Simulation summary

monoclinic hafnium oxide, Li-on-Hf substitution (Li_Hf) by r2SCAN with HSE06 band edges + a polaron self-interaction correction (remark: a charge may not be stable) -> zero phonon line (electron capture at charge -2) 4.09 eV, relaxation energy (electron capture at charge -2) 1.22 eV, mean phonon energy (electron capture at charge -2) 49 meV, lower bound on the Huang Rhys factor (electron capture at charge -2) 24.9, classical barrier to nonradiative capture (electron capture at charge -2) 1.70 eV, emission width at 300 K (electron capture at charge -2) 0.67 eV
amorphous form of In2O3, In atom (bonded to 5 O and 1 H; to 5 O without the defect; 2.03 Å from the defect) at interstitial H (charge -1; as H on metal; nearest metals In at 1.8 Å, In at 2.0 Å, In at 3.1 Å, In at 3.4 Å and In at 3.4 Å) by r2SCAN meta-GGA (remark: such values missed their lab check, which had only other elements; a learned potential made the glass; usually not the lowest form at this charge; includes a lasting rearrangement of the glass; the sign means little, as η is near 1) -> quadrupole coupling C_Q of ¹¹⁵In 146 MHz, field-gradient asymmetry η 0.98